Calculated properties

Calculations on a neutral Ni vacancy in Mg4RhNi (P4/mmm) (24-atom cell, from the pure elements) with DFT (PBEsol) yield a defect formation energy of 0.72 eV.
With r2SCAN meta-GGA, we obtain for the neutral V$_{\mathrm{Zn}}$ defect in MgCu$_2$Zn$_4$ (I4/mmm) (28-atom supercell, referenced to the pure elements) a defect formation energy of 0.43 eV.
With DFT (PBEsol), we obtain for the neutral Al$_{\mathrm{In}}$ defect in ordered In$_{0.25}$Ga$_{0.5}$Al$_{0.25}$As (Pmm2) (32-atom supercell, referenced to the pure elements) a defect formation energy of -0.54 eV.
Calculations on the neutral Li$_{\mathrm{i}}$ defect in CdZn$_2$S$_2$Te (P3m1) (24-atom supercell, referenced to the pure elements) with DFT (PBEsol) yield a defect formation energy of 0.03 eV.
Calculations on the neutral V$_{\mathrm{I}}$ defect (next to 1 Cl and 1 I) in ICl (iodine monochloride) (Cm) (32-atom cell, I-rich growth conditions) with MACE-MPA-0+D3(BJ) (machine-learned potential) yield a defect formation energy of 0.77 eV.
With DFT (PBEsol), we obtain for the neutral V$_{\mathrm{Nb}}$ defect (site 1 of 3) in Nb$_3$Mo$_5$CN$_7$ (Pm) (32-atom supercell, referenced to the pure elements) a defect formation energy of 2.37 eV.
With r2SCAN meta-GGA, we obtain for a neutral Ga-on-Al antisite (next to 2 Al and 10 Ga) in Ga7Al3 (P-1) (30-atom cell, Ga-rich) a defect formation energy of 0.47 eV.
With MS1, we obtain for the neutral V$_{\mathrm{Se}}$ defect in ordered BeSe$_{0.5}$Te$_{0.5}$ (P$\bar{4}$m2) (32-atom supercell, referenced to the pure elements) (remark: doubtful: it includes the strain energy of another functional's geometry) a defect formation energy of 5.15 eV.
With DFT (PBEsol), we obtain for a neutral Ti-on-Sb antisite (next to 10 Ti) in Ti10PtSb5 (I422) (32-atom cell, from the pure elements) a defect formation energy of 2.18 eV.
Calculations on the neutral V$_{\mathrm{Zr}}$ defect (site 1 of 2) in Zr$_2$Ta$_2$WC$_5$ (Cm) (30-atom supercell, referenced to the pure elements) with r2SCAN+rVV10 yield a defect formation energy of 5.53 eV.
Calculations on the neutral V$_{\mathrm{Au}}$ defect (site 4 of 5) in Pd$_3$Au$_{12}$In (P4/mmm) (32-atom supercell, referenced to the pure elements) with r2SCAN meta-GGA (remark: doubtful) yield a defect formation energy of 0.85 eV.
With rVV10, we obtain for the neutral V$_{\mathrm{Bi}}$ defect (site 2 of 5) in Bi$_{10}$Te$_3$ (R$\bar{3}$m) (52-atom cell, Bi-rich growth conditions) a defect formation energy of 1.58 eV.
Calculations on the neutral Mg$_{\mathrm{Y}}$ defect in Mg$_3$Y$_3$IrAgCu (P3) (27-atom supercell, referenced to the pure elements) with SevenNet-0 (machine-learned potential) yield a defect formation energy of 0.74 eV.
With r2SCAN meta-GGA, we obtain for a neutral Mg vacancy in BaMg2Bi2 (I4/mmm) (45-atom cell, from the pure elements) (remark: doubtful) a defect formation energy of 1.61 eV.
Calculations on the neutral V$_{\mathrm{Pt}}$ defect in SrPtO$_3$ (Cmcm) (30-atom supercell, referenced to the pure elements) with HSE06 hybrid DFT (remark: doubtful: it includes the strain energy of another functional's geometry) yield a defect formation energy of 5.84 eV.
Calculations on the neutral N$_{\mathrm{i}}$ defect in Ti$_4$SnN$_2$O (P$\bar{6}$m2) (32-atom supercell, referenced to the pure elements) with DFT (PBEsol) yield a defect formation energy of 1.04 eV.